Simulation summary

We ran HSE06 on ordered Sr₀.₇₅Ca₀.₂₅Hg₂ (#8) and found that its density of states N(E) averaged over approximately EF ± 0.4 eV is 0.492 states/eV per atom.
When Zr4Nb4SiGe3 (I4mm) is calculated with r²SCAN, the density of states N(E) averaged over approximately EF ± 0.4 eV is 0.454 states/eV per atom.
When Ni₂SnSb (#187) is calculated with TPSS, the density of states N(E) averaged over approximately EF ± 0.4 eV is 0.471 states/eV per atom.
We ran r²SCAN+rVV10 on LaYNi₈Ge₂ (#71) and found that its density of states N(E) averaged over approximately EF ± 0.4 eV is 0.627 states/eV per atom and its mixing energy relative to LaNi₄Ge and YNi₄Ge in the Cmmm structure is 0.952 meV/atom.
When SrCdCu4O6 (Pmm2) is calculated with r²SCAN, the density of states N(E) averaged over approximately EF ± 0.4 eV is 0.291 states/eV per atom, the polycrystalline shear modulus in the Voigt-Reuss-Hill approximation is 34.40 GPa, the VRH Young's modulus is 91.19 GPa, the highest phonon frequency at q = 0 for the cell used in the calculation is 607.5 cm-1, the Voigt-Reuss-Hill Poisson ratio ν_VRH is 0.326 and the longitudinal sound speed in the polycrystalline material is 4.679 km s⁻¹.
We ran r²SCAN on Ag₂InSn₃ (#42) and found that its density of states N(E) averaged over approximately EF ± 0.4 eV is 0.385 states/eV per atom.
We ran MS1 on Nb₂Rh₄ZnHg (#65) and found that its density of states N(E) averaged over approximately EF ± 0.4 eV is 0.383 states/eV per atom.
We ran HSE06 on Cu₃NiAl₈ (#221) (on the lattice of NiPt3Al8) (remark: doubtful) and found that its density of states N(E) averaged over approximately EF ± 0.4 eV is 0.247 states/eV per atom.
We ran GGA-PBEsol on ZnPbSb₂ (#122) and found that its density of states N(E) averaged over approximately EF ± 0.4 eV is 0.202 states/eV per atom and its highest phonon frequency at q = 0 for the cell used in the calculation is 199.4 cm-1.
We ran PBEsol+SOC on Ta2CrCo3 (R-3m) and found that its density of states N(E) averaged over approximately EF ± 0.4 eV is 1.272 states/eV per atom.
When Ti₂Co₃NiAl₆ (#107) (at 3 GPa) is calculated with r²SCAN, the density of states N(E) averaged over approximately EF ± 0.4 eV is 0.565 states/eV per atom.
We ran r²SCAN on W₂NbCN₂ (#44) and found that its density of states N(E) averaged over approximately EF ± 0.4 eV is 0.323 states/eV per atom.
We ran r²SCAN+D3(BJ) on TaWV2S8 (P3m1) and found that its density of states N(E) averaged over approximately EF ± 0.4 eV is 0.263 states/eV per atom, its spin polarization ratio near the Fermi energy is -33.96 % and its maximum site-projected spin moment is 0.978 μ_B.
When ordered Sn₁.₅Ge₁.₅Pb (#160) is calculated with r²SCAN, the density of states N(E) averaged over approximately EF ± 0.4 eV is 0.125 states/eV per atom.
We ran vdW-DF2 on La₆InAgZn₄ (#139) and found that its density of states N(E) averaged over approximately EF ± 0.4 eV is 1.115 states/eV per atom.
When W₃SnSe₄Te₄ (#25) (on the lattice of W3VSe4Te4) is calculated with GGA-PBEsol, the density of states N(E) averaged over approximately EF ± 0.4 eV is 0.380 states/eV per atom.
We ran HSE06 on Al₃Se₂S₂ (#12) and found that its density of states N(E) averaged over approximately EF ± 0.4 eV is 0.180 states/eV per atom, its polycrystalline shear modulus in the Voigt-Reuss-Hill approximation is 42.83 GPa, its VRH Young's modulus is 105.7 GPa, its highest phonon frequency at q = 0 for the cell used in the calculation is 394.8 cm-1, its Voigt-Reuss-Hill Poisson ratio ν_VRH is 0.234 and its longitudinal sound speed in the polycrystalline material is 5.696 km s⁻¹.
When TiNb₂Ru₃ (#123) is calculated with BEEF-vdW, the density of states N(E) averaged over approximately EF ± 0.4 eV is 0.945 states/eV per atom.
When GdIr2Si2 (I4/mmm) is calculated with WC, the density of states N(E) averaged over approximately EF ± 0.4 eV is 0.365 states/eV per atom and the maximum site-projected spin moment is 6.969 μ_B.
When YNi2SiP (Fmm2) is calculated with rMS-RPBEl, the density of states N(E) averaged over approximately EF ± 0.4 eV is 0.471 states/eV per atom.
When MgHfZrIn3 (I4/mmm) is calculated with WC, the density of states N(E) averaged over approximately EF ± 0.4 eV is 0.565 states/eV per atom.
When Ru₂CoPtNi₂Al₆ (#107) is calculated with optB88-vdW, the density of states N(E) averaged over approximately EF ± 0.4 eV is 0.379 states/eV per atom, the spin polarization ratio near the Fermi energy is -0.18 % and the maximum site-projected spin moment is 0.459 μ_B.
When InAuCu₂Sn₈ (#139) is calculated with optB86b-vdW, the density of states N(E) averaged over approximately EF ± 0.4 eV is 0.445 states/eV per atom.
When La₄Pd₃O₈ (#139) (-0.8% biaxial strain in the (001) plane) is calculated with TM, the density of states N(E) averaged over approximately EF ± 0.4 eV is 0.159 states/eV per atom.
When RuRhAu2 (F222) is calculated with optB86b-vdW, the density of states N(E) averaged over approximately EF ± 0.4 eV is 1.337 states/eV per atom.
When BaMg₃La₂ (#123) is calculated with LDA, the density of states N(E) averaged over approximately EF ± 0.4 eV is 1.038 states/eV per atom.
When Fe₂CoB₂ (#10) is calculated with MGGAC, the density of states N(E) averaged over approximately EF ± 0.4 eV is 0.519 states/eV per atom, the spin polarization ratio near the Fermi energy is -54.90 % and the maximum site-projected spin moment is 2.647 μ_B.
When Co₂Al₂SiGe (#74) is calculated with r²SCAN, the density of states N(E) averaged over approximately EF ± 0.4 eV is 0.338 states/eV per atom, the spin polarization ratio near the Fermi energy is 25.23 % and the maximum site-projected spin moment is 0.621 μ_B.
We ran LDA on SrAg₂GeSi (#42) and found that its density of states N(E) averaged over approximately EF ± 0.4 eV is 0.322 states/eV per atom.
When RuSn (#221) is calculated with SCAN (remark: doubtful), the density of states N(E) averaged over approximately EF ± 0.4 eV is 0.358 states/eV per atom.
We ran rVV10 on NbSe2 (R-3m) and found that its density of states N(E) averaged over approximately EF ± 0.4 eV is 0.575 states/eV per atom and its highest phonon frequency at q = 0 for the cell used in the calculation is 290.9 cm-1.
We ran r²SCAN+SOC on Zr4NbV3W4 (P2/m) and found that its density of states N(E) averaged over approximately EF ± 0.4 eV is 1.110 states/eV per atom.